Simulation summary

keatite (SiO2) | M08-SO | computed largest spacing between adjacent energy levels near the Fermi level 9.978 eV | computed HOMO-LUMO gap 9.978 eV [lab value: SiO2 (amorphous): band gap 8.8 eV (photoconductivity threshold taken as the gap)]
Ca2SrTeO6 [R-3, rhombohedral], point defect F_{O}, substitution level 1/18 | DD-r2SCANH (remark: doubtful) | computed largest spacing between adjacent energy levels near the Fermi level 3.237 eV
CrLa3BeS7 [P6_3, hexagonal], point defect V_{S}^{×} (site 2 of 3), periodic cell with 24 atoms | DD-r2SCANH (remark: not the ground state; doubtful: the run may have ended in a false, metastable or unconverged electronic or spin state) | computed largest spacing between adjacent energy levels near the Fermi level 1.245 eV | computed HOMO-LUMO gap 1.245 eV | total spin magnetic moment of the cell 6 μB | maximum site-projected spin moment 3.586 μB
Al2Zn3S5Se [R3, rhombohedral], point defect Se_{S}^{×} (site 1 of 3), periodic cell with 33 atoms | AM05 | computed largest spacing between adjacent energy levels near the Fermi level 2.528 eV | computed HOMO-LUMO gap 2.528 eV
SnSi5Ge6 [P2, monoclinic], point defect P_{Ge} (next to 3 Si and 1 Sn), substitution level 1/12 | TASK | computed largest spacing between adjacent energy levels near the Fermi level 0.704 eV | computed HOMO-LUMO gap 0.000 eV
Hg2CdTe3 [Pm, monoclinic], point defect Zn_{Cd} (site 1 of 2), substitution level 1/4 | r2SCANh+SOC | computed largest spacing between adjacent energy levels near the Fermi level 0.250 eV | computed HOMO-LUMO gap 0.250 eV
Mg3ZnO4 [P-43m], neutral Zn-on-Mg antisite, 32-atom cell | DFT-HSE06 | computed largest spacing between adjacent energy levels near the Fermi level 4.185 eV | computed HOMO-LUMO gap 4.185 eV
Al3GaP2As2 [Amm2, orthorhombic] | B1WC | computed largest spacing between adjacent energy levels near the Fermi level 1.929 eV | computed HOMO-LUMO gap 1.929 eV
CrCsTe2 [R3m, rhombohedral], point defect V_{Cs}^{×}, periodic cell with 28 atoms | DFT-HSE06 | computed largest spacing between adjacent energy levels near the Fermi level 0.779 eV | computed HOMO-LUMO gap 0.000 eV | total spin magnetic moment of the cell 20 μB | maximum site-projected spin moment 3.467 μB
MoW3Se7Te [Pm, monoclinic], point defect Te_{Se}^{×} (site 4 of 7), periodic cell with 24 atoms | OFR2 | computed largest spacing between adjacent energy levels near the Fermi level 0.885 eV | computed HOMO-LUMO gap 0.885 eV
MgO [Fm-3m], Ga substituting for Mg, 3.7% Ga | DD-r2SCANH | computed largest spacing between adjacent energy levels near the Fermi level 4.896 eV | computed HOMO-LUMO gap 2.313 eV [lab value: undoped MgO (rock-salt, Fm-3m): band gap 7.8 eV (approximate)]
Rb2AsOF5 [I4mm, tetragonal], point defect V_{Rb}^{×}, periodic cell with 36 atoms | HSEsol | computed largest spacing between adjacent energy levels near the Fermi level 4.861 eV | computed HOMO-LUMO gap 0.060 eV | total spin magnetic moment of the cell 1 μB | maximum site-projected spin moment 0.382 μB
TaLaBa2O6 [R-3, rhombohedral] | DFT (LDA) | computed largest spacing between adjacent energy levels near the Fermi level 3.640 eV | computed HOMO-LUMO gap 3.640 eV
Nb6Mg3O11 [P-3m1, trigonal], point defect Se_{Mg} (6-fold site), substitution level 1/6 | DFT-HSE06 (remark: doubtful: a hybrid seldom loses a moment, so this one has probably kept a false state from its start) | computed largest spacing between adjacent energy levels near the Fermi level 1.262 eV | computed HOMO-LUMO gap 0.000 eV | total spin magnetic moment of the cell 0.000 μB | maximum site-projected spin moment 0.000 μB
BeZnS2 [I-42d], B substituting for Zn, 1 in 8 | DD-r2SCANH | computed largest spacing between adjacent energy levels near the Fermi level 3.248 eV | computed HOMO-LUMO gap 0.000 eV | maximum site-projected spin moment 0.232 μB
CsHSe [R3m] | DFT-HSE06 | computed largest spacing between adjacent energy levels near the Fermi level 3.659 eV | computed HOMO-LUMO gap 3.659 eV
CdAg2SiSe2Te2 [C2, monoclinic], point defect Cu_{Cd}, substitution level 1/4 | DFT-HSE06 | computed largest spacing between adjacent energy levels near the Fermi level 1.210 eV | computed HOMO-LUMO gap 0.000 eV
BeP2 [C2/c], Al substituting for P (site 1 of 5), 1 in 16 | DFT-HSE06 | computed largest spacing between adjacent energy levels near the Fermi level 0.276 eV | computed HOMO-LUMO gap 0.276 eV | total spin magnetic moment of the cell 0.001 μB | maximum site-projected spin moment 0.000 μB
Hf2N2O [I4/mmm, tetragonal], point defect P_{N}, substitution level 1/10 | DFT-PBEsol | computed largest spacing between adjacent energy levels near the Fermi level 1.313 eV | computed HOMO-LUMO gap 1.313 eV
Al2Ag2Se3Te [C2, monoclinic], point defect S_{Te}, substitution level 1/4 | DFT-PBEsol | computed largest spacing between adjacent energy levels near the Fermi level 1.071 eV | computed HOMO-LUMO gap 1.071 eV
Al3Ga4N7 [Cm, monoclinic], point defect Al_{Ga}^{×} (site 4 of 4), periodic cell with 28 atoms | DFT-r2SCAN | computed largest spacing between adjacent energy levels near the Fermi level 3.292 eV | computed HOMO-LUMO gap 3.292 eV
HgCs2ClBr3 [Immm, orthorhombic], point defect Hg_{i}^{×}, periodic cell with 35 atoms | DFT-r2SCAN | computed largest spacing between adjacent energy levels near the Fermi level 1.394 eV | computed HOMO-LUMO gap 1.394 eV
WCaO4 [I4_1/amd, tetragonal] | r2SCAN0 | computed largest spacing between adjacent energy levels near the Fermi level 7.190 eV | computed HOMO-LUMO gap 7.190 eV
MgSnBi2 [I-42d], Pb substituting for Sn, 25% Pb | TPSSh | computed largest spacing between adjacent energy levels near the Fermi level 0.304 eV | computed HOMO-LUMO gap 0.304 eV